## WGeSi [I4mm], Ta substitutional on W, 20% Ta doping
LDA (VWN) results
density of states within about 0.4 eV of the Fermi level: 0.253 states/eV per atom

## WVO4 [P-6m2], F substituting for O (next to 3 V), 1 in 16
PBE+D3(BJ) results
density of states within about 0.4 eV of the Fermi level: 0.265 states/eV per atom
spin polarisation near the Fermi level: -27.33 %
net spin moment of the cell: 1.335 μB
largest spin moment on one atom: 0.363 μB

## FeAl2O4 [Fd-3m]
r2SCAN results
remark: doubtful
density of states within about 0.4 eV of the Fermi level: 0.393 states/eV per atom

## In4Te3 [R-3m], Cl substituting for Te (site 2 of 2), 16.7% Cl
PBE results
density of states within about 0.4 eV of the Fermi level: 0.357 states/eV per atom

## ordered Zr₀.₅Ti₀.₅Si₂ [Amm2], neutral vacant Si site (site 4 of 4), 30 atoms per supercell
PBEsol results
density of states within about 0.4 eV of the Fermi level: 0.298 states/eV per atom

## ordered CaCd₃Si₀.₅Ge₀.₅ [P4mm], In substitutional on Cd (next to 6 Cd, 1 Ge and 1 Si), 16.7% In doping
PBE results
density of states within about 0.4 eV of the Fermi level: 0.386 states/eV per atom

## Sr₂TiNbO₆ [I4/m], Sc substitutional on Sr, 1 of 6 replaced
PBEsol results
density of states within about 0.4 eV of the Fermi level: 0.310 states/eV per atom

## Ni6In2BiSb [Pmm2]
PBE results
density of states within about 0.4 eV of the Fermi level: 0.582 states/eV per atom